Formula & Space group & System & Functional & Work function φ [eV] \\
\hline
Co$_{2}$Al$_{3}$ & R$\bar{3}$m & (10$\bar{1}$1) surface, 9.4 Å film & HSE12 & 4.22 \\